Simulation summary

According to GGA-PBE, Fe4YB4 [P42/n] has a volume of 10.2 Å³/atom.